Computed values

| Compound | Space group | Case | experimental value | Theory | Result |
|---|---|---|---|---|---|
| HfSe₂ (hafnium diselenide) | - | two-dimensional crystal | - | HSEsol | ionization potential (IP) 6.17 eV |
| γ-copper iodide | - | - | C11 = 45.1 GPa (sphalerite), C12 = 30.7 GPa (sphalerite), C44 = 18.2 GPa (sphalerite) | PET-OMat-S (machine-learned potential) | G_VRH 12.13 GPa; E_VRH 33.09 GPa; elastic tensor component C11 49.03 GPa; elastic tensor component C12 36.34 GPa; elastic tensor component C44 18.68 GPa; Poisson's ratio ν_H in the Hill approximation 0.364 |
| wurtzite SiGe | - | uniaxial strain ε = -1% along [11̄00] | - | PBE | frequency of the lowest Γ-point optical mode (negative values denote imaginary frequencies) 69.94 cm-1 |
| rhombohedral CdPtAs₂ | R3m, No. 160 | - | - | PBE | volume per atom 25.2 Å^3/atom |